DFT results

- BaPbHfZrO₆ (Cm, monoclinic): LDA (remark: doubtful) electron band mass 0.44 mₑ
- PtPdS4 (C2/m): LDA (remark: doubtful) electron band mass 0.50 mₑ
- H₈N₂ClF (F4̄3m, cubic): PBEsol electron band mass 0.43 mₑ
- HfSnO₄ (Pnc2, orthorhombic): TPSS electron band mass 0.41 mₑ
- ordered Zn₀.₇₅Hg₀.₂₅Se (Cm, monoclinic): r2SCAN electron band mass 0.09 mₑ
- Bi₃SbSe₆ (P2₁/m, monoclinic): PBEsol electron band mass 0.17 mₑ
- γ-PdCl₂ (P2₁/c, monoclinic): HSE06 electron band mass 0.70 mₑ
- Fr₆H₂BrF₃ (Cm, monoclinic): HSE06 electron band mass 0.42 mₑ
- LiCdPSe4 (I-4): rVV10 (remark: doubtful) electron band mass 1.23 mₑ
- LiNbOsSn (F-43m): PBEsol electron band mass 0.36 mₑ
- SrMgO₂ (P3₁21, trigonal): HSEsol electron band mass 0.40 mₑ
- NbSe₂Br₂ (C2/m, monoclinic), ultrathin sheet, layer count 1: HISS+SOC electron band mass 0.91 mₑ
- RbIrPoO6 (P312): mBEEF (remark: doubtful) electron band mass 1.12 mₑ
- CaYPS (R3m, rhombohedral): PBEsol (remark: doubtful) electron band mass 0.27 mₑ
- ordered InSe₀.₇₅S₀.₂₅ (P2/m, monoclinic), ultrathin sheet, 2 ML: r2SCAN+D3(BJ) electron band mass 0.19 mₑ
- Mg₃Sn₅O₈ (P4mm, tetragonal): rVV10 electron band mass 0.59 mₑ
- Rb₂GeClBr₃ (Immm, orthorhombic): LDA electron band mass 0.19 mₑ
- Ca2CdI6 (P-31m): r2SCAN+D3(BJ) (remark: doubtful) electron band mass 0.58 mₑ
- CsRb2I3Br6 (C2/m): PBEsol+D3(BJ) electron band mass 0.73 mₑ
- CdSbO₂F (P2₁/m, monoclinic): r2SCAN+D3(BJ) electron band mass 1.18 mₑ
- PbZnSeTe (P3m1, trigonal), ultrathin sheet, 2 ML: rVV10 electron band mass 0.07 mₑ
- ScGaSi₂O₇ (C2, monoclinic): HSE06 electron band mass 0.61 mₑ
- SrYCuS₃ (P2₁/m, monoclinic): r2SCAN (remark: doubtful) electron band mass 0.54 mₑ
- FrCs₃CuBr₃ (Amm2, orthorhombic): HSE06 electron band mass 0.56 mₑ